DFT results

At the r2SCAN level, BaRuOF4 (No. 57) shows an electrons per atom (filled shells, F 2p) of 5.7 and a band centre from the valence band top (filled shells, F 2p) of -4.84 eV.
According to r2SCAN, CaPtP (No. 187) has an electrons per atom (filled shells, Pt 5d) of 9.1, a band centre from the Fermi level (filled shells, Pt 5d) of -3.70 eV, an electrons per atom (filled shells, P 3p) of 4.1 and a band centre from the Fermi level (filled shells, P 3p) of -3.71 eV.
At the r2SCAN level, Rh2IrCu (No. 123) shows an electrons per atom (filled shells, Rh 4d) of 8.3, a band centre from the Fermi level (filled shells, Rh 4d) of -2.98 eV, an electrons per atom (filled shells, Ir 5d) of 7.8, a band centre from the Fermi level (filled shells, Ir 5d) of -3.95 eV, an electrons per atom (filled shells, Cu 3d) of 9.7 and a band centre from the Fermi level (filled shells, Cu 3d) of -2.71 eV.
At the r2SCAN+U level, MnP2O6 (C2/c) shows an electrons per atom (filled shells, Mn 3d) of 5.2, a band centre from the valence band top (filled shells, Mn 3d) of -1.73 eV, an electrons per atom (filled shells, P 3p) of 1.0, a band centre from the valence band top (filled shells, P 3p) of -6.81 eV, an electrons per atom (filled shells, O 2p) of 4.9 and a band centre from the valence band top (filled shells, O 2p) of -4.30 eV.